First-principles data

Ti2CuAg3 (#187), -0.75% biaxial strain in the (11-20) plane / SevenNet-l3i5 (machine-learned potential) / strain energy: 0.894 meV/atom / mean in-plane stress σ∥ (positive = tensile): -1.190 GPa